initially bare α-Al2O3(0001), then modified (O replaced by 2 Cl: 2.9 per nm²), recoil ejection of AlCl from the surface, kick along the outward normal to the group fragment of 1 Al and 1 Cl as a whole, which has 2 Al-O and 2 Al-Cl bonds to the surface and whose Al lies 1.64 Å below the highest atom, 1.37 nm² cell at 0 K, one trajectory after a recoil of 9.496 eV, the departing fragment being the kicked atoms with any ligands that hung on them, less any that have broken away; r²SCAN molecular dynamics (remark: may be off, as the trajectory didn't conserve energy well); magnetic moment within the departing fragment's atomic spheres (at 104.2 fs) 0.00 μB; magnetic moment within the departing fragment's atomic spheres (at 127.23 fs) 0.00 μB; magnetic moment within the departing fragment's atomic spheres (at 149.17 fs) 0.00 μB
rearranged form of amorphous HfO2 with F, then modified (O replaced by 2 F: 1.7 per nm²), recoil ejection of HfF from the surface, 18.64 eV recoil of HfF as a whole along the outward surface normal, 5 Hf-O and 2 Hf-F bonds to the surface, Hf 3.35 Å below the highest atom, 1.19 nm² cell, 0 K, single trajectory, departing fragment = kicked atoms plus any ligands still attached, minus any atoms that broke away; r²SCAN molecular dynamics (remark: may be off, as the trajectory didn't conserve energy well; a learned potential made the glass); magnetic moment within the departing fragment's atomic spheres (at 119.86 fs) 0.00 μB; magnetic moment within the departing fragment's atomic spheres (at 146.58 fs) 0.00 μB; magnetic moment within the departing fragment's atomic spheres (at 176.03 fs) 0.00 μB; magnetic moment within the departing fragment's atomic spheres (at 203.44 fs) 0.00 μB; magnetic moment within the departing fragment's atomic spheres (at 235.34 fs) 0.00 μB; magnetic moment within the departing fragment's atomic spheres (at 267.12 fs) 0.00 μB